We ran r2SCAN meta-GGA on TaCuAl6 (P4/mmm) and found that its lattice parameter a is 3.882 angstrom and its cell parameter along the c axis is 8.079 angstrom.